Calculated properties

fluorinated α-Al2O3(0001), with 10.2 F per nm², reaction Al* + NMe3(g) → Al(NMe3)* at a top Al atom (originally bonded to 3 F and 3 O), in a rebuilt form of the surface, 1.37 nm² cell by RPBE//r2SCAN+rVV10 (remark: not checked against measurements; a state may be metastable; the surface has many rebuilt forms, and lower ones may exist) => energy of reaction for ligand uptake -0.71 eV
baddeleyite (zirconium dioxide), Au_Zr center, charge +2, spin 1/2, about C1 symmetry, nucleus: Au with 6 O at 1.96 to 2.07 Å, part of the defect, 2.89 Å from the atom with the most spin by DD-PBE0 on HSE06 geometries (remark: transition-metal guests' couplings missed their lab check) => isotropic HFCC of gold-197 -2.48 MHz, b(¹⁹⁷Au) (A∥ = A_iso + 2b) -0.10 MHz
gaseous C2Cl4, name: tetrachloroethylene by G0W0@ωB97X-D3(BJ)//ωB97X-D3(BJ) => binding energy of occupied level 7 counted down from the HOMO, degenerate levels counted once 14.9 eV, binding energy of occupied level 8 counted down from the HOMO, degenerate levels counted once 15.4 eV, binding energy of occupied level 9 counted down from the HOMO, degenerate levels counted once 17.1 eV, binding energy of occupied level 10 counted down from the HOMO, degenerate levels counted once 18.7 eV
β-gallium(III) oxide, nearest-neighbor C_O–Ca_Ga pair, lowest-energy structure taken separately for each charge by DD-r2SCAN (remark: the pair may not be bound; the supercell may bias an open shell's anisotropy; not checked against measurements) => strain derivative of the defect formation energy, dE_f/dε, for biaxial tension in the (001) plane, q = -2, EF at the VBM -427 meV/%, strain derivative of the defect formation energy under uniaxial tension along [100], charge state -2, Fermi level at the VBM -113 meV/%
amorphous oxide of In and Zn in the atomic ratio 1:2, Zn atom (bonded to 4 O; to 3 O without the defect; 3.73 Å from the defect) at an O vacancy holding two H (charge 0; as two H on metals; the missing O was bonded to 2 In and 1 Zn; nearest metals Zn at 1.8 Å, In at 1.9 Å, In at 2.4 Å, In at 3.1 Å and Zn at 3.6 Å) by r2SCAN meta-GGA (remark: such values missed their lab check; a learned potential made the glass) => ⁶⁷Zn C_Q 44.6 MHz, asymmetry ηQ of the quadrupole coupling tensor 0.12
dissociation of adsorbed CHCHCH into adsorbed C2H2 and CH on Ni/Si-terminated NiSi(010) (lattice parameters b < a < c) by RPBE//rev-vdW-DF2 (remark: the barrier may be too low, as DFT didn't follow the whole path) => Ea from the adsorbed reactant 0.97 eV
polar Pca2₁ ZrO2 with cation-site fractions of 12.5% Sc and 6.25% W, cell and ions relaxed to zero stress, single Zr26Sc4W2O64 SQS cell by DFT (PBEsol) (remark: not checked against measurements) => average high-frequency dielectric constant ε∞ 5.61
amorphous In-Ga-Zn oxide (In:Ga:Zn = 3:1:2), O atom (bonded to 4 In; 3.38 Å from the defect) at an O vacancy with one H 2.0 Å away (charge -1; as H on metal; the missing O was bonded to 3 In; the metals nearest to the vacant site are In at 1.7 Å, In at 1.7 Å, In at 2.2 Å, Ga at 3.6 Å and Ga at 3.6 Å) by r2SCAN meta-GGA (remark: such values missed their lab check; a learned potential made the glass; metals trap two of the electrons, and in HSE06 such forms are almost never as stable as charge +1) => C_Q(¹⁷O) 3.28 MHz, asymmetry ηQ of the quadrupole coupling tensor 0.52
freestanding anatase (I41/amd) TiO2 (101) slab with 6 cation layers, bare 2×1 supercell of 39 Å² with 1 Y substituting for Ti and 1 interstitial H, dopants in the surface cation layer by r2SCAN+rVV10 (remark: not checked against measurements) => effective coordination number averaged over Y sites 5.0, average Y bond length 2.165 Å, average Bader charge on the yttrium atoms 2.25 e, closest Y···H contact distance 2.97 Å, mean change of the bond vectors well away from the dopants 0.01 Å
gaseous BCl2(hfac), name: dichloro(hexafluoroacetylacetonato)borane by ωB97X-D3(BJ) => Hirshfeld charge on B 0.15 e, least positive Hirshfeld charge at a single Cl center -0.15 e, Hirshfeld charge of the most positive chlorine atom -0.14 e, Hirshfeld charge of the hexafluoroacetylacetonato ligand 0.14 e
fluorinated (10-10)-oriented wurtzite ZnO, fluorine areal density 11.9×10¹⁴ cm⁻², ligand transfer F* + ZrCl4 → Cl* + ZrFCl3, which hands Cl to a top Zn atom (originally bonded to 4 F and 1 O), 1.34 nm² slab cell by transition-state theory on r2SCAN+rVV10 (remark: this method missed its lab check on barriers; a higher saddle may lie on the way; other bonds change too; the products lie above the transition state; the surface is metastable, as it has a lower form) => log10 k_ads→TS (s⁻¹) at 150 °C, adsorbed state as reactant 9.1, log10 k_ads→TS (s⁻¹) at 250 °C, adsorbed state as reactant 9.9, log10 k_ads→TS (s⁻¹) at 350 °C, adsorbed state as reactant 10.5
a Ge dangling bond (backed by three Si) near the interface of SiO2 on relaxed Si0.75Ge0.25(001), 0.5 Å into the Si0.75Ge0.25 from interface 2, total charge 0, reaction: Ge• + H2O → Ge-OH + H by r2SCAN+rVV10 (remark: one path at one site in one model; the released atom ends up bonded, not free; an end point may not be fully relaxed; the products have a lower arrangement; not checked against measurements) => final-state energy relative to the isolated neutral dangling bond and gas-phase H2O 0.82 eV
amorphous HfO2 with 6.7 OH per nm², band of the O-H stretch of OH bonded to two Hf (one mode per cell) at the reacting site after the step O-H* + MoO2Cl2 → O-MoO2Cl* + HCl, 1.2 nm² cell by rev-vdW-DF2 (remark: not checked against measurements; one small patch, and a learned potential made the glass; the product may have lower forms) => IR intensity per cell from the dynamic dipole normal to the surface 23 km/mol
aqueous Si-H bond oxidation of an edge SiH-H on a Si₁₀ cluster model of H-terminated Si(100), by H2O2 (with NH3), 3 more explicit waters, c(etchant) = 1 mol/L, etchant preassembled, oxidation in multiple steps by r2SCAN-D4/SMD//B3LYP-D4 (remark: this method missed its lab check) => G(reactant complex) − G(separated reactants) at 25 °C 31.2 kJ/mol, activation free energy from the separated reactants to the first transition state (Si–O bond formation) at 25 °C 60.5 kJ/mol, Gibbs free energy of the intermediate (adduct) relative to the separated reactants at 25 °C 42.8 kJ/mol, G(TS2) − G(separated reactants) for H–O bond making, Si–H and O–O bond breaking and H transfer at 25 °C 59.7 kJ/mol, product-complex free energy at 25 °C, referenced to the free reactants -391.4 kJ/mol
wurtzite gallium(III) nitride, nearest-neighbor Zn_Ga–F_i pair, lowest-energy structure taken separately for each charge by DD-r2SCAN (remark: the pair may not be bound; not checked against measurements) => relaxation volume ΔV_rel of the -2 charge state, Fermi energy at the valence band edge 10.8 Å3, relaxation volume for q = -2, EF at the CBM -1.3 Å3, strain derivative of the defect formation energy, dE_f/dε, for biaxial tension in the (001) plane, q = -2, EF at the VBM -168 meV/%, strain sensitivity of the defect formation energy under [100] uniaxial tensile stress, signed minimum over orientations (q = -2, Fermi level at VBM) -64 meV/%, max ∂E_form/∂ε for [100] uniaxial stress, tension positive, maximum taken over orientations, charge state q = -2, εF = VBM -53 meV/%
H-covered Si(001)-2×1, reaction GeH3(g) + H* → GeH4(g) (abstraction by a radical) at a surface Ge atom next to Si, 2.36 nm² cell by HSE06-D3(BJ)//r2SCAN+rVV10 with a ωB97M-V cluster correction (remark: not checked against measurements) => E_ads before reaction (negative = bound) -0.30 eV, reaction energy from separated reactants to separated products -0.54 eV, energy of the adsorbed products relative to the separated reactants, prior to desorption -0.76 eV, desorption energy E_des of the gaseous product 0.21 eV
surface dissociation step CH3C(CH)NH2* + * → CH3C(C)NH2* + H* on Co/Si-terminated CoSi2(110) by rev-vdW-DF2 (remark: this method missed its lab check) => Ea from the adsorbed reactant 1.33 eV
F-43m InSb host with germanium incorporated at 6.25% of the indium lattice positions (9.0×10²⁰ cm⁻³), periodically repeated neutral impurity, at the pure host's r2SCAN+rVV10 lattice constants, SOC not included by TASK on r2SCAN geometries (remark: the same calculation in HSE06 missed its lab check) => calculated band gap change of the undoped host at the same electron concentration in a jellium background -0.019 eV
the intermediate in the aqueous oxidation of the Ge-Si bond of Ge(OH)2-Si on an edge of a ten-atom cage cut from silicon and capped with H, as on a (100) face, with Si elsewhere (a cluster model of SiGe) by peracetic acid, 3 further explicit waters, etchant at 1 mol/L, multistep oxidation; at this point: with the bond whole by B3LYP-D4/C-PCM => Ge-Si bond distance (bond to the leaving group) 2.436 Å
transition state for the gas-phase ligand-exchange reaction Co(CH2CHCH2)(CO)3 + TiCl4 → CoCl(CO)3 + Ti(CH2CHCH2)Cl3, step 2 of 2 along the triplet reaction coordinate by ωB97X-D3(BJ) => magnitude of the imaginary vibrational frequency 37 cm^-1, sum of Hirshfeld atomic charges Σq over the fragment from reactant 1 0.33 e, spin density summed over the first reactant's atoms 1.90
AlN(0001), with NH2 on three in four of the top Al atoms and NH3 on the rest, then modified (NH2 replaced by Cl: 1.0 per nm²), recoil ejection of Cl from the surface, kick along the outward normal to the Cl atom, which has 1 Cl-Al bond to the surface and lies 0.22 Å below the highest atom, 1.00 nm² cell at 0 K by PBEsol on r2SCAN geometries (remark: not checked against measurements) => unrelaxed binding energy of Cl (cost of removal as a neutral atom, all atoms fixed) 5.50 eV
zinc-blende indium(III) phosphide in F-43m, No. 216, nearest-neighbor Be_In–O_P pair, charge 0, atom: In with 1 O at 2.18 Å and 3 P at 2.56 to 2.58 Å, 2.2 Å from the defect by HSE06 ΔSCF on r2SCAN geometries (remark: such values missed their lab check, which had only other elements; one k-point can split like atoms by about 0.3 eV) => In 3d core-electron binding energy shift (ΔCEBE) relative to the pristine lattice 0.26 eV
H_i in a-InGaZnO4 (quench rate 3 K/ps), 168-atom cell, configuration 6 by HISS + transition-state theory with r2SCAN prefactors (remark: a learned potential made the glass; the activation energy is too high, to judge by measurements) => log10 of the defect diffusion coefficient in cm²/s for charge state +1 at 100 °C -21.3, log10 of the defect diffusion coefficient in cm²/s for charge state +1 at 200 °C -17.1, log10 of the defect diffusion coefficient in cm²/s for charge state +1 at 300 °C -14.4, log10 of the defect diffusion coefficient in cm²/s for charge state +1 at 400 °C -12.5
organosilicate glass (SiCOH) with one methyl group to each Si (modelled as Si22C22O33H66), reaction Si-CH3 + CH3OH → Si-OCH3 + CH4 of one molecule with one Si-CH3 bond, at one 1.84 Å bond picked for a low transition state, with the attacked Si bonded to 3 O and 1 C, and the leaving C to 3 H and 1 Si at angles of 111°, 111° and 112° to the bond by rev-vdW-DF2 on r2SCAN+rVV10 geometries (remark: the same calculation in r2SCAN+rVV10 missed its lab check on reaction energies; the glass is a bond-switching model) => energy of reaction (referenced to the free gas and pristine glass, with the byproduct desorbed to the gas phase, negative when favorable) -1.12 eV